Simulation summary

amorphous In-Ga-Zn oxide (In:Ga:Zn = 1:4:1), Ga atom (neighbours O at 1.88, 1.90 and 1.98 Å; H at 2.16 Å; nearest metal Ga at 2.64 Å; 1.57 Å from the defect) at an O vacancy with one H 2.2 Å away (charge 0; as H on metal; the missing O was bonded to 3 Ga; the metals nearest to the vacant site are Ga at 1.6 Å, Ga at 1.7 Å, Ga at 2.4 Å, Ga at 3.7 Å and Ga at 3.7 Å) by HSE06 on r2SCAN geometries (remark: not checked against measurements; a learned potential made the glass; this method's Ga and In couplings were 30 to 70% too small in two measured radicals; the isotropic part lacks core polarization; this form is never the stable one in HSE06) -> isotropic ⁶⁹Ga hyperfine interaction A<sub>iso</sub> 1658 MHz, ⁶⁹Ga principal hyperfine coupling (smallest in magnitude) 1608 MHz, intermediate-magnitude principal component of the gallium-69 hyperfine interaction 1614 MHz, ⁶⁹Ga hyperfine coupling A<sub>zz</sub> (largest-magnitude principal value) 1753 MHz
pristine anatase TiO<sub>2</sub>(101), etch step CF3I(g) → CF3 (on 1 O and 1 Ti) + I (on 1 Ti) (CF3I breaking its C-I bond), in-plane cell area of 1.16 nm² by transition-state theory on RPBE//r2SCAN+rVV10 (remark: not checked against measurements) -> decadic logarithm of the barrier-crossing frequency per vacant site in s⁻¹ from the gas at 1 Torr and 25 °C -41.7, decadic logarithm of the barrier-crossing frequency per vacant site in s⁻¹ from the gas at 1 Torr and 250 °C -23.1, decadic logarithm of the barrier-crossing frequency per vacant site in s⁻¹ from the gas at 1 Torr and 600 °C -13.0
Ti_4 on clean RuAl(110), lowest-energy geometry found, no chemical reaction with the support by PBEsol (remark: the same calculation in r2SCAN+rVV10 missed its lab check) -> energy per atom to break the cluster up completely into isolated adatoms on the surface -0.34 eV, binding energy of one atom to the rest of the adsorbed cluster, relative to an isolated adatom (positive if bound) -0.68 eV, formation energy per metal atom (reference: bulk metal) -0.41 eV, E<sub>bind</sub> per atom, free-atom reference (positive = stable) 6.23 eV, fragmentation energy into adsorbed clusters of 2 and 2 atoms -0.91 eV
an extra H atom in amorphous Ti47N33O20, mean over cells, without zero-point energy by RPBE on rescaled r2SCAN geometries (remark: not checked against measurements; a learned potential made the glass) -> lowest site solution energy per atom referenced to gaseous H<sub>2</sub> -0.31 eV
tetragonal HfSiO<sub>4</sub> (I4<sub>1</sub>/amd), antimony-for-hafnium substitution (Sb<sub>Hf</sub>), spin-polarized, total moment 1 μB at charge state -4 and 0 μB at charge state -5 by HISS (remark: one charge is never the lowest (negative U); it has rearranged away from the named sites; an unsure charge correction) -> mass-weighted lattice relaxation ΔQ between the -4 and -5 charge states 3.03 amu^½ Å, largest atomic displacement between the -4 and -5 charge states 0.22 Å
reaction TiO(CH3CH(CH3)O)3* → Ti(CH3CH(CH3)O)3* + O* on N/Ti-terminated TiN(100) by rev-vdW-DF2 (remark: this method puts whole depositions too far uphill) -> ΔE<sub>r</sub> (each adsorbed species calculated separately) 1.89 eV
hydroxylated α-Al<sub>2</sub>O<sub>3</sub>(0001) termination with 15.3 μ-OH/nm², surface O atom (bonded to 2 Al, and to N of the adsorbate; accepting an H bond from O; level with the adsorbate-free surface's top heavy atom) beside reacted atomic N (turned into NH (with H from the slab, on O)), coverage 0.73 × 10¹⁴ cm⁻² by r2SCAN on r2SCAN+rVV10 geometries (remark: other products may be lower) -> ground-state Bader charge of O -0.98 e, O Bader charge (core-hole state, incl. hole charge) -0.58 e, on-site spin magnetic moment μ<sub>s</sub> of O (ground state, no core hole) 0.18 μB, m<sub>spin</sub> at the O site (core hole present) 0.06 μB
*RhF<sub>6</sub> → *RhF<sub>5</sub> + *F on Rh(111) predosed with boron to 23.8 atoms nm⁻², A = 1.01 nm² by harmonic transition-state theory on optB88-vdW//rev-vdW-DF2 (remark: the same calculation in rev-vdW-DF2 missed its lab check on clean surfaces' barriers; the surface itself rearranges; the layer rearranges into a lower form than its reference; an adsorbed state may be short-lived; the layer has a lower arrangement that the search missed; counts from the reactant's rearranged layer; may be too fast, as any rise to the separated fragments isn't counted) -> log10 k<sub>f</sub>(200 °C) in s⁻¹ 11.7, log10 k<sub>f</sub>(300 °C) in s⁻¹ 11.8, log10 k<sub>f</sub>(400 °C) in s⁻¹ 12.0